Calculated properties

GGA-PBEsol gives Pt2Ca2Ge (space group Fdd2) (remark: without LO-TO splitting) a highest zone-center phonon of 257 cm-1. GGA-PBEsol predicts that BiRu2O6 (space group P-31m) (remark: without LO-TO splitting) has a highest zone-center phonon of 590 cm-1. PET-MAD-S 1.6 (machine-learned potential) gives Ga4InPAs4 (space group Imm2) (remark: without LO-TO splitting) a highest zone-center phonon of 345 cm-1. SevenNet-l3i5 (machine-learned potential) predicts that Cd3BeS2Te2 (space group R3m) (remark: without LO-TO splitting) has a highest zone-center phonon of 526 cm-1. MEAM (force field) gives V4Pd5 (space group I4/mmm) (remark: without LO-TO splitting) a highest zone-center phonon of 239 cm-1. MACE-MPA-0 (machine-learned potential) gives Bi2CaO6 (space group P-31m) (remark: without LO-TO splitting) a highest zone-center phonon of 567 cm-1. GGA-PBEsol predicts that Al3CoRhIr (space group P4mm) (remark: without LO-TO splitting) has a highest zone-center phonon of 427 cm-1. GGA-PBEsol gives Ni4Cu4Zn (space group I4/mmm) (remark: without LO-TO splitting) a highest zone-center phonon of 263 cm-1. GGA-PBEsol gives InZn2Y8 (space group C2/m) (remark: without LO-TO splitting) a highest zone-center phonon of 195 cm-1. r2SCAN+D3(BJ) predicts that BiTeSe4 (space group P-1) (remark: without LO-TO splitting) has a highest zone-center phonon of 217 cm-1. GGA-PBEsol predicts that InLaSr (space group P63/mmc) (remark: without LO-TO splitting) has a highest zone-center phonon of 151 cm-1. PET-OMAD-S+D3(BJ) (machine-learned potential) gives InScYN3 (space group P4/nmm) (remark: without LO-TO splitting) a highest zone-center phonon of 638 cm-1. MACE-MPA-0 (machine-learned potential) gives BiInAu (space group P3m1) (remark: without LO-TO splitting) a highest zone-center phonon of 112 cm-1. rVV10 gives SnSc2O2 (space group I4/mmm) (remark: without LO-TO splitting) a highest zone-center phonon of 597 cm-1. GGA-PBEsol gives In6PSb5 (space group C2) (remark: without LO-TO splitting) a highest zone-center phonon of 290 cm-1. MACE-MPA-0 (machine-learned potential) predicts that BiLaO3 (space group Pnma) (remark: without LO-TO splitting) has a highest zone-center phonon of 521 cm-1.